Calculated properties

According to PBE+D3(BJ), the W_i^{0} defect in Mo3WS8 in Pmm2, no. 25 (periodic cell with 24 atoms) has a maximum host-atom displacement of 0.960 angstrom.
According to DFT-r2SCAN, the O_i^{0} defect in Ag in Fm-3m, no. 225 (periodic cell with 27 atoms) has a maximum host-atom displacement of 0.177 angstrom.
According to DFT-PBE, the V_C^{0} defect (4-fold site) in Ga4C in R-3m, no. 166 (periodic cell with 30 atoms) has a maximum host-atom displacement of 1.364 angstrom.
At the DFT-PBE level, the V_O^{0} defect (site 2 of 3) in clinopyroxene TiNaSi2O6 (periodic cell with 40 atoms) shows a maximum host-atom displacement of 0.220 angstrom.
At the DFT-r2SCAN level, a neutral B interstitial in simple cubic Ge in Pm-3m (32-atom cell) shows a maximum host-atom displacement of 0.079 angstrom.
At the DFT-PBE level, a neutral Ag interstitial in Ag2ClBr in R-3m (under -1.5% of biaxial strain in the (0001) plane ({111} on the underlying cubic axes), 28-atom cell) shows a maximum host-atom displacement of 1.357 angstrom.
At the DFT-r2SCAN level, a neutral Rb interstitial in RbAuIBr2 in P-1 (30-atom cell) shows a maximum host-atom displacement of 1.930 angstrom.
According to DFT-PBEsol, a neutral C vacancy (next to 1 Si) in SnSiC2 in P3m1 (32-atom cell) has a maximum host-atom displacement of 0.097 angstrom.
At the DFT-PBEsol level, the O_i^{0} defect in FeBi2ScO6 in R3, no. 146 (periodic cell with 30 atoms) (remark: not the ground state) shows a maximum host-atom displacement of 0.696 angstrom.
According to DFT-r2SCAN, the C_i^{0} defect in ZrN in P63/mmc, no. 194 (periodic cell with 36 atoms) has a maximum host-atom displacement of 0.750 angstrom.
According to DFT-PBEsol, the H_i^{0} defect in SnGeSeTe in R3m, no. 160 (periodic cell with 28 atoms) has a maximum host-atom displacement of 0.293 angstrom.
According to DFT-PBE, a neutral C interstitial in hcp Au in P63/mmc (36-atom cell) has a maximum host-atom displacement of 0.104 angstrom.
According to DFT-PBE, a neutral H interstitial in GaAl5As6 in Cm (36-atom cell) has a maximum host-atom displacement of 0.510 angstrom.
According to DFT-PBEsol, the V_O^{0} defect (next to 1 Si) in Sn3SiO8 in Immm, no. 71 (periodic cell with 36 atoms) has a maximum host-atom displacement of 0.671 angstrom.
At the DFT-PBEsol level, a neutral Sn interstitial in SnGe15 in P3m1 (48-atom cell) shows a maximum host-atom displacement of 2.104 angstrom.
According to DFT-PBE, a neutral H interstitial in wurtzite BAs in P63mc (36-atom cell) has a maximum host-atom displacement of 0.596 angstrom.